{"compound": "tetragonal FeRhNi2", "space_group": "P4/mmm, #123", "method": "DFT (PBEsol)", "remark": "without LO-TO splitting", "maximum zone-center phonon frequency (no LO-TO splitting) [cm-1]": 268}
{"compound": "tetragonal YbPd2Pt", "space_group": "P4/mmm, #123", "method": "DFT (PBEsol)", "remark": "without LO-TO splitting", "maximum zone-center phonon frequency (no LO-TO splitting) [cm-1]": 179}
{"compound": "orthorhombic Sn2BiScSe5", "space_group": "Cmc21, #36", "method": "PET-OMAD-S (machine-learned potential)", "remark": "without LO-TO splitting", "maximum zone-center phonon frequency (no LO-TO splitting) [cm-1]": 235}
{"compound": "tetragonal Rb2Sc2Bi2Se", "space_group": "I4/mmm, #139", "method": "PET-OMat-S (machine-learned potential)", "remark": "without LO-TO splitting", "maximum zone-center phonon frequency (no LO-TO splitting) [cm-1]": 319}
{"compound": "VRuCoCd", "space_group": "P4mm", "method": "DFT (PBEsol)", "remark": "without LO-TO splitting", "maximum zone-center phonon frequency (no LO-TO splitting) [cm-1]": 274}
{"compound": "tetragonal FePt2Rh", "space_group": "I-4m2, #119", "method": "SevenNet-l3i5 (machine-learned potential)", "remark": "without LO-TO splitting", "maximum zone-center phonon frequency (no LO-TO splitting) [cm-1]": 153}
{"compound": "rhombohedral PbOsF6", "space_group": "R-3m, #166", "method": "HSE06 hybrid DFT", "remark": "without LO-TO splitting", "maximum zone-center phonon frequency (no LO-TO splitting) [cm-1]": 638}
{"compound": "tetragonal La8O8Te3S", "space_group": "P4/mmm, #123", "method": "MACE-MPA-0 (machine-learned potential)", "remark": "without LO-TO splitting", "maximum zone-center phonon frequency (no LO-TO splitting) [cm-1]": 530}
{"compound": "Ga2AlP2As", "space_group": "I4/mmm", "method": "BEEF-vdW", "remark": "without LO-TO splitting", "maximum zone-center phonon frequency (no LO-TO splitting) [cm-1]": 253}
{"compound": "rhombohedral Rh4Fe", "space_group": "R-3m, #166", "method": "PET-OMat-S (machine-learned potential)", "remark": "without LO-TO splitting", "maximum zone-center phonon frequency (no LO-TO splitting) [cm-1]": 264}
{"compound": "tetragonal MoRu4Al3", "space_group": "P4/mmm, #123", "method": "HISS", "remark": "without LO-TO splitting", "maximum zone-center phonon frequency (no LO-TO splitting) [cm-1]": 404}
{"compound": "cubic ordered NbW0.5Mo0.5", "space_group": "Fm-3m, #225", "method": "DFT (PBEsol)", "remark": "without LO-TO splitting", "maximum zone-center phonon frequency (no LO-TO splitting) [cm-1]": 250}
{"compound": "tetragonal PtNi4Al5", "space_group": "P4/m, #83", "method": "EAM (force field)", "remark": "doubtful: it relaxed to a cell whose proportions differ from the given one's by over 8%; without LO-TO splitting", "maximum zone-center phonon frequency (no LO-TO splitting) [cm-1]": 316}
{"compound": "tetragonal HfSi5N8", "space_group": "I-4, #82", "method": "PET-OMAD-S (machine-learned potential)", "remark": "without LO-TO splitting", "maximum zone-center phonon frequency (no LO-TO splitting) [cm-1]": 949}
{"compound": "hexagonal MoAu5", "space_group": "P-62m, #189", "method": "SevenNet-l3i5 (machine-learned potential)", "remark": "without LO-TO splitting", "maximum zone-center phonon frequency (no LO-TO splitting) [cm-1]": 133}
{"compound": "monoclinic Sr2CuAuO4", "space_group": "C2/m, #12", "method": "SevenNet-l3i5 (machine-learned potential)", "remark": "without LO-TO splitting", "maximum zone-center phonon frequency (no LO-TO splitting) [cm-1]": 559}